Computed values

[r2SCAN+U] CaMn2Fe14O24 [C2/m, No. 12]: shear modulus μ = 72 GPa, Young's modulus of elasticity = 187 GPa
[r2SCAN+rVV10] NiSO3·5H2O [P1, No. 1]: volume = 7.9 Å³ per atom
[DFT (r2SCAN)] Mg2ZrB4O10 [Pc, No. 7]: volume = 8.3 Å³ per atom
[PET-OMat, harmonic, on a structure that the potential relaxed and DFT didn't] Sc4MoN4 [P4/nmm, No. 129]: MLIP-predicted lowest ω_opt(Γ) (< 0 if imaginary) = 20 cm^-1, MLIP highest zone-center phonon frequency without the non-analytical correction = 611 cm^-1, MLIP-predicted frequency of the softest cell-doubling mode (negative for an unstable mode) = 10 cm^-1, most negative phonon frequency (MLIP, 0 if no imaginary modes) = 0 cm^-1, maximum phonon frequency (machine-learning potential) = 619 cm^-1, mean phonon frequency ⟨ω⟩ (MLIP) = 344 cm^-1
[r2SCAN+rVV10] Be2(BO3)(OH) [C2, No. 5]: calculated smallest direct band-gap energy Eg,dir = 5.79 eV
[AFQMC on cohesion (against r2SCAN)] LiBe2AlO4 [I-4]: auxiliary-field quantum Monte Carlo correction to the cohesive energy = -0.04 eV/atom
[DFT (r2SCAN)] Mn3TaN4 [P-43m, No. 215], (331) surface plane: γ_surf = 1.80 J/m^2
[DFT (r2SCAN)] PtSi2O6 [P-1, No. 2]: calculated bandgap = 2.07 eV
[r2SCAN+rVV10] LaMg2MnGaP4 [P3, No. 143]: volume = 22.4 Å³ per atom
[RPBE against the same mixture relaxed again] Mg2VO4 [Cm, No. 8], compare: mixture: RPBE formation energy with respect to the mixture of competing phases = 155 meV atom⁻¹
[r2SCAN+rVV10] NiScAlS4 [Pnma, No. 62], nonmagnetic calculation: density ρ = 3.22 g/cm^3, cohesion energy = 4.85 eV/atom
[DFT (r2SCAN)] Ca2SnSiTe6 [P-1, No. 2]: volume = 35.0 Å³ per atom
[DFT (r2SCAN)] YScZrO5 [P1]: formation energy = -3.82 eV/atom
[r2SCAN+rVV10] Cd3SeS2 [Cmc2_1, No. 36]: volume = 26.1 Å³ per atom
[DFT (r2SCAN)] Mg6As [P4/mmm, No. 123]: density ρ = 2.22 g/cm^3, signed distance to the hull of all other phases (positive above) = 174 meV atom⁻¹, cohesion energy = 1.99 eV/atom, total density of states (TDOS) at EF = 0.32 per eV per atom
[DFT (r2SCAN)] LiBe4P3 [I4mm, No. 107]: net magnetization = 0.00 μB per atom
[DFT (r2SCAN)] PdAl2O4 [P2/m]: formation energy = -2.49 eV/atom
[r2SCAN+rVV10] AuWSe3 [P2]: density ρ = 8.27 g/cm^3, signed distance to the hull of all other phases (positive above) = 44 meV atom⁻¹, cohesion energy = 4.42 eV/atom
[r2SCAN+rVV10] Ni2HfZrS6 [P3m1]: largest atomic magnetic moment = 1.25 μB, magnetic polarization J = 0.02 T, absolute spin polarisation at the Fermi level = 16 %
[DFT (r2SCAN)] jarandolite (CaB3O4(OH)3), (111) surface plane: IP = 6.82 eV
[DFT (r2SCAN)] Sc8MnRh7 [Pm-3m, No. 221]: calculated bandgap = 0.00 eV
[r2SCAN+rVV10] CdMn3S4 [P3m1]: net magnetization = 0.00 μB per atom
[r2SCAN+rVV10] Mn5TeCl9 [P21/c]: net magnetization = 0.00 μB per atom
[r2SCAN+rVV10] InNbRuS5 [I-4, No. 82]: volume = 19.8 Å³ per atom
[r2SCAN+rVV10] CsBiTe2 [R-3m]: density ρ = 6.14 g/cm^3, signed distance to the hull of all other phases (positive above) = -25 meV atom⁻¹, cohesion energy = 2.83 eV/atom
[DFT-PBEsol] HfMoFeCo3Al2 [Pmm2, No. 25]: net magnetization = 0.37 μB per atom
[DFT (r2SCAN)] MgMo2N4 [R-3m, No. 166]: net magnetization = 0.00 μB per atom
[r2SCAN+rVV10] Bi3GaSe6 [Pnma, No. 62]: net magnetization = 0.00 μB per atom
[r2SCAN+U] SrLaMnRhO6 [R3, No. 146]: formation energy = -2.49 eV/atom
[r2SCAN+rVV10] FeScGeSe5 [P-1, No. 2]: volume = 26.2 Å³ per atom
[r2SCAN+rVV10] Au2SbSe3 [C2/c]: volume = 26.7 Å³ per atom
[DFT (r2SCAN)] GeIrO3 [P-1, No. 2]: net magnetization = 0.00 μB per atom